First-principles data

[r²SCAN on r²SCAN+rVV10 geometries] AlN(101̄0) surface with every topmost Al capped by one NH₂ and every topmost N by one H, N atom (in C2H8AlN2; bonded to H, N and Al; accepting 2 H bonds from N, donating an H bond to N) of the adsorbed product of the step N-AlEt2* + N2H4 → N-AlEt(NHNH2)* + C2H6 (earlier: AlEt3 monomer binds at N-H and loses Et as C2H6), coverage 1.08 per nm² (remark: the product may have lower forms): Bader effective charge of nitrogen in the ground state = -1.17 e, Bader charge on core-ionised N, counting the hole's positive charge = -1.03 e, Bader electrons gained by the adsorbate upon core-hole creation (overestimates the charge transfer) = 0.19
[r²SCAN on r²SCAN+rVV10 geometries] α-cristobalite SiO2(101) with 4.9 F per nm², N atom (bonded to 2 C and Hf, and to Si of the surface) of intact adsorbed Hf(NEtMe)4, coverage 0.61 per nm²: Bader effective charge of nitrogen in the ground state = -1.44 e, Bader charge on core-ionised N, counting the hole's positive charge = -1.29 e, Bader electrons gained by the adsorbate upon core-hole creation (overestimates the charge transfer) = 0.16
[r²SCAN on r²SCAN+rVV10 geometries] clean TiN(100) surface, surface N atom (bonded to 5 Ti, and to Hf of the adsorbate; 0.1 Å above the adsorbate-free surface's top heavy atom) beside the adsorbed product of the step Hf(NMe2)3* → Hf(NMe2)2* + NMe2* (earlier: Hf(NMe2)4 dissociates at its bond to NMe2), coverage 0.86 per nm² (remark: the program warned about the relaxation's electronic state; the product may have lower forms): Bader effective charge of nitrogen in the ground state = -1.88 e, Bader charge on core-ionised N, counting the hole's positive charge = -1.54 e
[DFT-r2SCAN] β-Si3N4 [P63/m], Ge on Si's site next to a vacancy of N, charge +3, on the N site with 3 Si at 1.73 Å: q_Bader(N) for one atom 3.7 Å from the defect center = -2.32 e, average Bader charge of 2 N atoms 3.8 Å from the defect center = -2.32 e, q_Bader(N) for one atom 4.0 Å from the defect center = -2.31 e
[r²SCAN on r²SCAN+rVV10 geometries] pristine Co(0001), N atom (bonded to 3 F, and to Co of the surface) of intact adsorbed NF3, coverage 1.19 per nm² (remark: at best metastable, as a reacted form is lower): Bader effective charge of nitrogen in the ground state = 0.73 e, Bader charge on core-ionised N, counting the hole's positive charge = 0.27 e, spin magnetic moment localised on the nitrogen site in the ground state (GS) = 0.00 Bohr magnetons, local spin magnetic moment on N in the core-hole state = -0.45 Bohr magnetons, Bader electrons gained by the adsorbate upon core-hole creation (overestimates the charge transfer) = 1.13
[r²SCAN on r²SCAN+rVV10 geometries] (111)-oriented bixbyite In₂O₃ with a bare surface, N atom (bonded to 2 C and Hf, and to In of the surface; one of 2 alike) of intact adsorbed Hf(NMe2)4, coverage 0.56 per nm²: Bader effective charge of nitrogen in the ground state = -1.27 e, Bader charge on core-ionised N, counting the hole's positive charge = -1.21 e, Bader electrons gained by the adsorbate upon core-hole creation (overestimates the charge transfer) = 0.23, CLS_max − CLS_min for N 1s over like atoms (initial state) = 0.07 eV
[DFT-r2SCAN] h-BN, oxygen-magnesium pair (O_N–Mg_B), at the measured lattice, charge 0: q_Bader(N) for one atom 1.9 Å from the defect center = -2.20 e, q_Bader(N) for one atom 2.0 Å from the defect center = -2.20 e, q_Bader(B) for one atom 2.1 Å from the defect center = 2.26 e, q_Bader(B) for one atom 2.2 Å from the defect center = 2.26 e, average Bader charge of 2 B atoms 2.6 Å from the defect center = 2.21 e, average Bader charge of 2 N atoms 2.7 Å from the defect center = -2.22 e
[r²SCAN on r²SCAN+rVV10 geometries] hydroxylated wurtzite ZnO(0001) surface with 5.6 OH per nm² in bridge sites, N atom (in C7H19N2Sn; bonded to 2 C and Sn, and to Zn of the surface; one of 2 alike) of the adsorbed product of the step O-H* + Sn(iPr)(NMe2)3 → O-Sn(iPr)(NMe2)2* + HNMe2, coverage 0.92 per nm² (remark: the slab has an unscreened polarization field; the product may have lower forms): Bader effective charge of nitrogen in the ground state = -1.24 e, Bader charge on core-ionised N, counting the hole's positive charge = -1.19 e, Bader electrons gained by the adsorbate upon core-hole creation (overestimates the charge transfer) = 0.25
[DFT-r2SCAN] monoclinic HfO₂, nitrogen-zirconium pair (Nᵢ–Zr_Hf), charge +1, atom: N with 2 O at 1.46 to 1.51 Å, 1 Zr at 2.16 Å and 1 Hf at 2.45 Å, part of the defect: ground-state partial charge on nitrogen from Bader analysis = -0.15 e
[DFT-r2SCAN] β-Ga2O3 [C2/m], Mg on Ga's site next to N on O's site, charge 0, on the O site with 3 Ga at 1.84 to 1.94 Å and the Ga site with 6 O at 1.94 to 2.07 Å, atom: N with 1 O at 1.57 Å, 2 Ga at 1.93 Å and 1 Mg at 2.12 Å, part of the defect: ground-state partial charge on nitrogen from Bader analysis = -0.93 e
[r²SCAN on r²SCAN+rVV10 geometries] (0001) face of ruthenium with 25% of its hcp hollows filled by oxygen in a 2×2 superstructure, N atom (bonded to 2 C and Si) of intact adsorbed SiH3(NEt2), coverage 0.99 per nm² (remark: at best metastable, as a reacted form is lower; the hole is probably overscreened in this small cell): Bader charge on core-ionised N, counting the hole's positive charge = -1.34 e, Bader electrons gained by the adsorbate upon core-hole creation (overestimates the charge transfer) = 0.42